With r2SCAN-D4//ωB97X-D3(BJ), we obtain for the gas-phase dissociative ionization e⁻ + BMe(AsH3) → BMe⁺ + AsH3 + 2 e⁻ (remark: not checked against measurements; a ground state's spin is unsure) a thermochemical reaction threshold ΔE(0 K) of 8.53 eV.
With r2SCAN+rVV10, we obtain for the band of the Si-O stretch of O bonded to two Al and Si (one mode per cell) at the reacting site after the step O-H* + SiCl4 → O-SiCl3* + HCl on hydroxylated α-Al2O3(0001), with 15.3 bridging OH per nm² (1.4 nm² cell) (remark: not checked against measurements; the product may have lower forms) an IIR per cell (E ⊥ surface) of 160 km/mol.